Calculated properties

| Crystal | Symmetry | Method | DOS within ~0.4 eV of E<sub>F</sub> [states/eV per atom] |
|---|---|---|---|
| YAuSi | P-6m2 | DFT-r2SCAN | 0.500 |